r²SCAN run on Mn3SnN antiperovskite, Al in dilute solid solution (remark: it replaces Sn; with a chemical potential of -0.14 eV for the replaced atom) finished: dissolution energy from the elemental solute = -0.34 eV